Computed values

## CsScTe2 [R-3m]
mTASK results
hole conductivity effective mass (directional harmonic mean): 0.380 m_e